DFT results

| Compound | Symmetry | Case | Functional | Remark | Result | measured |
|---|---|---|---|---|---|---|
| tetragonal MgHg3Se4 | I-42m, tetragonal | Ga incorporated on the Hg sublattice (GaHg) (site 1 of 2), 1 in 12 | r²SCAN | - | substitutional energy -0.37 eV | - |
| rhombohedral Au6CuSn12 | R-3, rhombohedral | (0001) slab, 7.6 Å film | r2SCAN+rVV10 | - | density of states within about 0.2 eV of the Fermi energy 0.407 states/eV per atom | - |
| orthorhombic IrPt2Zn | Cmmm, orthorhombic | - | r²SCAN | - | lattice parameter along the a axis 5.559 Å; b-axis lattice constant 7.633 Å; cell parameter along the c axis 2.744 Å | - |
| trigonal CoPd | P-3m1, trigonal | (10-10) slab, 9.1 Å film | r²SCAN | - | computed E_gap 0.00 eV | bulk Pd0.5Co0.5 (alloy): band gap 0 eV (metallic, no gap) |
| trigonal Sn2TeS6 | P-31m, trigonal | two-dimensional (2D) nanosheet, 1 layer | PET-OMat-S+D3(BJ) (machine-learned potential) | - | E_form -0.30 eV/atom | - |
| triclinic Ca2Zn2P3 | P-1, triclinic | - | HSE | - | computed largest gap near EF 1.009 eV; computed energy gap between occupied and unoccupied states 1.009 eV | - |
| rhombohedral HgIn4P4S | R3m, rhombohedral | - | N12-SX | - | computed E_gap 1.32 eV | - |
| SiGe | Cm | (010) surface, 7.9 Å film, hydrogen-capped | HSE06@PBE | - | IP 4.93 eV | - |
| orthorhombic ScAuO3 | Cmmm, orthorhombic | neutral Au self-interstitial (Au(i)), 30-atom cell, from the pure elements | r2SCAN+D3(BJ) | - | formation enthalpy 3.76 eV | - |
| tetragonal Ba$_2$IrGaN | P4/mmm | substitutional Bi impurity at the Ir site, on 1 of 6 sublattice sites | HSE | - | density of states within about 0.4 eV of the Fermi energy 0.534 states/eV per atom | - |
| tetragonal Cd3Hg2S4Se | I-4m2, tetragonal | (100) slab, 6.3 Å film | HISS | doubtful: it includes the strain energy of another functional's geometry | surface energy σ 0.38 J m-2 | - |
| hexagonal Nb4GaC2P | P-6m2, hexagonal | - | PET-OMAD-S (machine-learned potential) | - | cell volume per atom 13.8 Å3/atom | - |
| hexagonal Zr3Rh2PdAl3 | P-62m, hexagonal | (10-10) slab, 12.3 Å film | HSE | - | work function Φ 3.84 eV | - |
| AuGaSe2 | I-42m | (101) surface, 5.1 Å film | HISS | - | IP 6.75 eV | - |
| rhombohedral Mn4GaGe3 | R3, rhombohedral | neutral Ge vacancy (VGe), 32-atom cell, from the pure elements | DFT-LDA | doubtful: it includes the strain energy of another functional's geometry | formation enthalpy 2.66 eV | - |
| orthorhombic TaPt2 | Immm, orthorhombic | (110) slab, 11.4 Å film | GGA-PBEsol | - | work function Φ 4.96 eV | - |
| HfMn4In | F-43m | - | PBEsol+DMFT | - | maximum long-time d-shell magnetic moment in the paramagnetic phase 2.892 μB; largest instantaneous d-shell moment m_inst 3.261 μB | - |
| monoclinic Mg2LaPt2 | P2/m, monoclinic | Ca incorporated on the Mg sublattice (CaMg), 1 in 12 | GGA-PBEsol | - | substitutional energy 0.58 eV | - |
| monoclinic MgHg3ZnTe5 | Cm, monoclinic | - | HSE | - | computed largest gap near EF 0.582 eV; computed energy gap between occupied and unoccupied states 0.582 eV | - |
| orthorhombic PdCuSn4 | Fmmm, orthorhombic | neutral Sn vacancy (VSn), 24-atom cell | N12 | - | density of states within about 0.4 eV of the Fermi energy 0.439 states/eV per atom | - |
| orthorhombic Zr2S3Se | Pmn21, orthorhombic | - | HSEsol | - | computed lowest direct bandgap 1.538 eV | - |
| orthorhombic Au4CuGa | Cmmm, orthorhombic | - | HSE | - | density of states within about 0.2 eV of the Fermi energy 0.244 states/eV per atom | - |
| hexagonal YGaO3 | P63cm | Se substituting for O (site 3 of 4), 1 in 18 | HSE | - | computed largest gap near EF 3.548 eV; computed energy gap between occupied and unoccupied states 3.548 eV | - |
| orthorhombic Ta2O5 (tantalum pentoxide) | Cmmm, orthorhombic | Ir incorporated on the Ta sublattice (IrTa), 1 in 8 | GGA-PBEsol | - | substitutional energy 8.58 eV | - |
| monoclinic BaH4O2Br2 | C2/c, monoclinic | (001) slab, 11.4 Å film | HSE12s | - | IP 7.32 eV | - |
| CaBi2O4 | C2/m | (010) surface, 8.8 Å film | r2SCAN+D3(BJ)-ATM | - | IP 5.02 eV | - |
| orthorhombic MgSn2O3 | Pmmn, orthorhombic | neutral Mg antisite on the Sn site (MgSn), 24-atom cell, from the pure elements | r2SCAN+D3(BJ) | - | formation enthalpy -2.11 eV | - |
| monoclinic La2Ni3Si2 | C2/m, monoclinic | (001) slab, 17.8 Å film | WC | - | density of states within about 0.2 eV of the Fermi energy 0.729 states/eV per atom | - |
| triclinic TlGeF2Br | P-1, triclinic | neutral Tl vacancy (VTl), 30-atom cell | DD-r2SCANH | - | computed energy gap between occupied and unoccupied states 2.559 eV; net spin magnetic moment per cell 1 μB; largest atomic spin magnetic moment 0.285 μB | - |
| PtAu3In2 | C2/m | neutral In vacancy (6-fold site), 36-atom cell, from the pure elements | r²SCAN | doubtful: it includes the strain energy of another functional's geometry | formation enthalpy 1.27 eV | - |
| rhombohedral CuInS2 (copper indium sulfide) | R3m, rhombohedral | (11-20) slab, 7.8 Å film | PET-MAD-S 1.6+D3(BJ) (machine-learned potential) | - | surface energy σ 0.58 J m-2 | - |
| VNi3 | - | (10-10) film, about 8 Å thick, with Cu for the outermost Ni | BEEF-vdW | - | computed E_gap 0.00 eV | - |